At the r2SCAN level, LaAuAs2 in P21/m shows a formation energy of -0.9 eV per atom.

According to r2SCAN+rVV10, elpasolite Cs₂LiYCl₆ in Fm-3m has a formation energy of -2.5 eV per atom.